Calculated properties

crystal & space group & system & experimental value & functional & result \\
\hline
ZrPtSSe3 & Pm & sheet, 3 layers & - & LDA & calculated minimum direct band gap 0.326 eV \\
SrGeF & - & (11-20) film, about 8 Å thick (on the ordered crystal's own axes), with Pb for the outermost Ge & - & rMS-RPBEl & calculated minimum direct band gap 0.387 eV \\
Ge3S2I2 & C2/m, monoclinic & - & - & HISS+SOC & calculated minimum direct band gap 1.595 eV; hole effective mass (harmonic mean over directions) 0.185 m0 \\
RhSbSe4 & C2/m & sheet, 3 layers & - & HISS+SOC & calculated minimum direct band gap 1.628 eV \\
(100)-oriented LaYO2Te surface & I4mm, tetragonal & 8.0-Å-thick slab & - & rVV10 & calculated minimum direct band gap 1.132 eV \\
(010)-oriented AgInTe2 surface & Pna21, orthorhombic & 13.6-Å-thick slab & bulk AgInTe2 (I-42d): smallest direct gap = 1.12 eV (300 K, absorption) & HSE & calculated minimum direct band gap 1.638 eV \\
Mg2CdTe3 & Cc & (010) surface, 13.7 Å film & - & HISS & calculated minimum direct band gap 3.194 eV \\
CoAsS & Pca21 & (010) surface, 5.5 Å film & - & HSEsol & calculated minimum direct band gap 1.233 eV \\
Tl2Se5 & - & (010) film, about 12 Å thick & - & HSE & calculated minimum direct band gap 1.008 eV \\
SrPO3F & P21/c & (001) surface, 6.9 Å film & - & GGA-PBEsol & calculated minimum direct band gap 5.084 eV \\
YSc4N5 & C2/m, monoclinic & - & - & r²SCAN & calculated minimum direct band gap 1.196 eV \\
SnP2O6F2 & P-3 & sheet, 2 layers & - & HSE06+D3 & calculated minimum direct band gap 7.016 eV \\
ScBiSb2Se6 & Cm & sheet, 2 layers & - & HISS & calculated minimum direct band gap 1.260 eV; hole effective mass (harmonic mean over directions) 0.821 m0 \\
HfSSe & C2/m, monoclinic & 2D slab, number of layers: 5 & - & rVV10 & calculated minimum direct band gap 0.731 eV \\
(010)-oriented Mg2AgInS4 surface & Cm, monoclinic & 8.1-Å-thick slab & - & HSEsol & calculated minimum direct band gap 2.553 eV \\
(001)-oriented SnGeO4 surface & Pmmm, orthorhombic & 9.8-Å-thick slab & - & HSE & calculated minimum direct band gap 2.667 eV \\